Computed values

indium on the arsenic site near the HfO2/indium-terminated InAs(001) interface, 8.2 Å into the InAs from interface 1, the upper cation-terminated (001) face of InAs against HfO2, at a site bonded to 4 In by HSE06 hybrid DFT (remark: one site in one model; includes a wider rearrangement of the stack; not converged with the cell's size; its depth differs with its charge; this method missed its lab check) -> effective correlation energy U for defect charge q = +3 -0.27 eV
interstitial C near the interface of Al2O3 on 4H-SiC(0001), 0.5 Å into the amorphous Al2O3 from interface 2, the C face, (000-1), of 4H-SiC against Al2O3, bonded to 1 C + 3 Si at charge +2, bonded to 2 Al + 1 C + 1 Si at charge -4 by HSE06 hybrid DFT (remark: one site in one model; includes a wider rearrangement of the stack; involves a charge that breaks a bond of the interface's own; not converged with the cell's size; this method missed its lab check) -> effective correlation energy U for defect charge q = -1 -1.13 eV, effective correlation energy U for defect charge q = -2 1.94 eV
self-trapped holes (a peroxide at charge +2) in amorphous In-Ga-Zn oxide (In:Ga:Zn = 2:3:1), mean over sites at the top of the valence band by HSE06 (relaxed in HSE06) (remark: a learned potential made the glass; not checked against measurements, and a related check on crystals missed) -> effective correlation energy U -0.82 eV
gallium vacancy near the heterointerface of pseudomorphic Al0.5Ga0.5N grown on GaN(0001), 3.5 Å into the Al0.5Ga0.5N from interface 2, the N face, (000-1), of GaN against Al0.5Ga0.5N, at a site bonded to 4 N by TASK (remark: one site in one model; the defect moves or rebonds away from this site; the same calculation in HSE06 missed its lab check) -> effective correlation energy U for defect charge q = +3 0.98 eV